First-principles data

At the r2SCAN+rVV10 level, the reaction Hf-O + NH3 → Hf-NH2 + H-O of one molecule with one Hf-O bond in amorphous-phase HfAl2O5 (at one 2 Å bond picked as typical, with the attacked Hf bonded to 7 O, and the leaving O to 1 Al and 2 Hf at angles of 103° and 121° to the bond, at the transition state) (remark: a learned potential made the glass; other bonds change too; the attacked bond doesn't fully break) shows a net charge on the attacked Hf by Bader partitioning of 2.60 e, a Bader charge of the leaving oxygen of -1.42 e, a QTAIM charge of the molecule's N atom of -1.46 e and a partial charge (Bader) on the transferred H of 0.57 e.